First-principles data

Q: What does r²SCAN+D3(BJ)-ATM give for a two-dimensional structure of AlPSiS in P3m1 (2 layers)?
A: The electron effective mass is 0.67 electron masses.

Task: estimate the HSE06 result for InAl3BAs5 in R3m (remark: doubtful: the gap is so narrow that the bands may be inverted).
Answer: electron effective mass 0.11 electron masses